With DFT-PBEsol, we obtain for trigonal Ga4B2P5Sb (P3m1) an E_f of -0.07 eV per atom.
Calculations on hexagonal CdKCO3Cl (P-6m2) with DFT-r2SCAN yield an E_f of -1.65 eV per atom.
With DFT-PBEsol, we obtain for orthorhombic CrGa2TeO8 (Cmmm) an E_f of -1.66 eV per atom.
Calculations on tetragonal GaCu2Mn (P4/mmm) with rSCAN (remark: not the ground state; doubtful: it includes the strain energy of another functional's geometry) yield an E_f of -0.10 eV per atom.